- Bi₃SBr₃ (P2₁/m): r²SCAN+rVV10 magnetic moment 0.00 μB/atom
- K₃MoO₃(PO₄) (C2/m): r²SCAN density 3.21 g/cm³, energy above competing phases -17 meV/atom, cohesive energy 5.00 eV/atom
- NaSrAu₂P₂ (P-3m1): GGA-PBEsol resistivity at 300 K 17.7 μΩ cm
- Li₃AlICl₅ (R3): r²SCAN+rVV10 formation energy -1.84 eV/atom
- CsCd₄As₂I₃ (C2): HSE calculated band gap 1.45 eV
- Li4UO5 (I4/m): r²SCAN+rVV10 density 5.86 g/cm³, energy above competing phases -33 meV/atom, cohesive energy 5.41 eV/atom
- Er3NiSi3 (C2/m): r²SCAN density 8.07 g/cm³, energy above competing phases 6 meV/atom, states at Fermi level 0.54 per eV per atom
- full-Heusler Ru₂TaAl: r²SCAN magnetic moment 0.00 μB/atom
- Y₂O₂(O₂) (C2/m): HSE calculated band gap 5.74 eV
- LiInSnTe₄ (I-4): r²SCAN+rVV10 calculated band gap 0.69 eV
- Rb₄UO₅ (I4): r²SCAN formation energy -2.37 eV/atom
- ScB (R-3m): anisotropic Eliashberg theory in PBEsol superconducting temperature by anisotropic Eliashberg theory 0.0 K
- KGe₃TaO₉ (P-6c2): r²SCAN static dielectric constant 9.6
- LiCaLaN₂ (P3m1): GGA-PBEsol magnetic moment 0.00 μB/atom
- LiPdAs (F-43m): a learned potential, on a structure that the potential relaxed and DFT didn't volume by a learned potential, on a structure that it relaxed and DFT didn't 16.25 Å³ per atom, formation energy by a learned potential, on a structure that it relaxed and DFT didn't -0.458 eV per atom, energy above rivals by a learned potential, on a structure that it relaxed and DFT didn't 171 meV per atom
- YPd2In (Fm-3m), compare: structure: LDA volume in LDA 18.15 Å³ per atom, formation energy in LDA -0.856 eV per atom